Computed values

Cu2TlS2 (I4/mmm, no. 139) | DFT (r2SCAN) | S-p fraction of N(E_F) 54 %
1T-niobium(IV) sulfide | DFT (r2SCAN) | S-p fraction of N(E_F) 24 %